We ran r²SCAN+rVV10 on Cs2HgSnTe4 (I-42m, No. 121) and found that its volumetric mass density is 5.86 g/cm3, its energy above the convex hull of competing phases is -24 meV atom⁻¹ and its cohesive energy is 2.70 eV per atom.
Measurements on RbCdBr3 (NH4CdCl3 type, Pnma) find a density of 4.68 g/cm³. When RbCdBr3 (Pm-3m, No. 221) is calculated with r²SCAN+rVV10, the volumetric mass density is 4.46 g/cm3, the energy above the convex hull of competing phases is 50 meV atom⁻¹ and the cohesive energy is 2.73 eV per atom.
We ran r²SCAN+rVV10 on NaLaNiO4 (P4/nmm, No. 129) and found that its volumetric mass density is 5.58 g/cm3, its energy above the convex hull of competing phases is 127 meV atom⁻¹, its cohesive energy is 5.18 eV per atom and its DOS at the Fermi level is 0.17 per eV per atom.
We ran DFT (PBE) on CsCl-type VFe and found that its volumetric mass density is 7.42 g/cm3, its energy above the convex hull of competing phases is 21 meV atom⁻¹, its cohesive energy is 5.28 eV per atom and its DOS at the Fermi level is 1.27 per eV per atom.
When TbMg9 (R-3m) (no spin) is calculated with DFT (PBE), the volumetric mass density is 2.61 g/cm3 and the DOS at the Fermi level is 0.61 per eV per atom.
When Y2MgFe3 (R-3m, No. 166) is calculated with DFT (r2SCAN), the volumetric mass density is 5.48 g/cm3, the cohesive energy is 3.85 eV per atom and the DOS at the Fermi level is 0.509 per eV per atom.
We ran DFT (r2SCAN) on LuScAg2Si2 (P-6m2, No. 187) and found that its volumetric mass density is 7.32 g/cm3, its cohesive energy is 4.38 eV per atom and its DOS at the Fermi level is 0.14 per eV per atom.
When Ba2CoTaO6 (I4/mmm) is calculated with r²SCAN+U, the volumetric mass density is 7.61 g/cm3.
When Ba2AuAs (Cmcm, No. 63) is calculated with DFT (r2SCAN), the volumetric mass density is 6.70 g/cm3, the energy above the convex hull of competing phases is 166 meV atom⁻¹, the cohesive energy is 3.59 eV per atom and the DOS at the Fermi level is 0.09 per eV per atom.
When Ba2RuO3I (P4/nmm) is calculated with r²SCAN+rVV10, the volumetric mass density is 6.42 g/cm3, the energy above the convex hull of competing phases is 175 meV atom⁻¹, the cohesive energy is 5.09 eV per atom and the DOS at the Fermi level is 0.25 per eV per atom.
When CsPbBiF6 (P3m1, No. 156) is calculated with DFT (r2SCAN), the volumetric mass density is 6.35 g/cm3, the energy above the convex hull of competing phases is 47 meV atom⁻¹ and the cohesive energy is 3.88 eV per atom.
When Ba2LaBiO6 (C2/m, No. 12) is calculated with r²SCAN+rVV10, the volumetric mass density is 7.07 g/cm3, the energy above the convex hull of competing phases is -67 meV atom⁻¹ and the cohesive energy is 5.48 eV per atom.
When KMn2Ta2N5 (Cmc21, No. 36) is calculated with r²SCAN+rVV10, the volumetric mass density is 6.61 g/cm3, the energy above the convex hull of competing phases is 102 meV atom⁻¹ and the cohesive energy is 5.77 eV per atom.
When Ba2LaTaO6 (C2/m, No. 12) is calculated with DFT (PBE), the volumetric mass density is 6.97 g/cm3, the energy above the convex hull of competing phases is -9 meV atom⁻¹ and the cohesive energy is 6.58 eV per atom.
We ran DFT (r2SCAN) on Ta2N3 (Cmcm, No. 63) and found that its volumetric mass density is 12.83 g/cm3, its energy above the convex hull of competing phases is 97 meV atom⁻¹, its cohesive energy is 7.25 eV per atom and its DOS at the Fermi level is 0.17 per eV per atom.
We ran r²SCAN+U on Li2Fe3TeO8 (C2/m) and found that its volumetric mass density is 4.63 g/cm3 and its energy above the convex hull of competing phases is 63 meV atom⁻¹.